Simulation summary

Compound & Space group & System & Theory & Result & measured \\
\hline
Rb2PbCdF6 & P4/mmm & - & PET-MAD-S 1.6 (machine-learned potential) & lowest q = 0 optical phonon frequency ν_opt (minus sign if imaginary) -104.1 cm^-1 & - \\
NaLiTiMoO6 & R3 & - & DFT-PBEsol & lowest q = 0 optical phonon frequency ν_opt (minus sign if imaginary) 120.4 cm^-1 & - \\
PtCuAl4 & Cmmm & - & PET-MAD-S 1.6 (machine-learned potential) & lowest q = 0 optical phonon frequency ν_opt (minus sign if imaginary) -103.1 cm^-1 & - \\
ordered Mo0.5W0.5S2 & P-6m2 & under biaxial strain of +2% in the (0001) plane & PET-MAD-S 1.6+D3(BJ) (machine-learned potential) & lowest q = 0 optical phonon frequency ν_opt (minus sign if imaginary) 31.70 cm^-1 & - \\
ordered Mg0.25Zn0.75O & Cm & under biaxial strain of +2.4% in the (100) plane & DFT-PBEsol & lowest q = 0 optical phonon frequency ν_opt (minus sign if imaginary) 104.1 cm^-1 & - \\
elpasolite Cs2LiYCl6 & Fm-3m & +2% uniaxial strain along [110] & DFT-PBEsol & lowest q = 0 optical phonon frequency ν_opt (minus sign if imaginary) 33.51 cm^-1; mean electronic dielectric constant ε∞ 3.047; mean long-wavelength refractive index 1.746 & unstrained Cs2LiYCl6 (Fm-3m): refractive index 1.81 (at 305 nm) \\
Cd4Zn2S3Se3 & P3m1 & - & PET-OMat-S (machine-learned potential) & lowest q = 0 optical phonon frequency ν_opt (minus sign if imaginary) 24.79 cm^-1 & - \\
GaAl2AsSb2 & P3m1 & - & SevenNet-0 (machine-learned potential) & lowest q = 0 optical phonon frequency ν_opt (minus sign if imaginary) 46.21 cm^-1 & - \\
ordered Cd0.25Hg0.25Zn0.5S & P3m1 & under biaxial strain of -1.2% in the (0001) plane & Stillinger-Weber (force field) & lowest q = 0 optical phonon frequency ν_opt (minus sign if imaginary) 44.03 cm^-1 & - \\
NbWS4 & - & free-standing 2D crystal, -1.5% in-plane biaxial strain & DFT-PBE & lowest q = 0 optical phonon frequency ν_opt (minus sign if imaginary) 131.5 cm^-1 & - \\
Si5C3 & P-43m & +3% biaxial strain in the (001) plane & DFT-PBE & lowest q = 0 optical phonon frequency ν_opt (minus sign if imaginary) 246.5 cm^-1 & - \\
MnFe2Co & P-6m2 & - & PET-OMat-S (machine-learned potential) & lowest q = 0 optical phonon frequency ν_opt (minus sign if imaginary) 139.3 cm^-1 & - \\